According to r2SCAN+rVV10, Mg$_{2}$ScS$_{3}$ [P$\bar{3}$m1] has an E$_{f}$ of -1.8 eV atom⁻¹.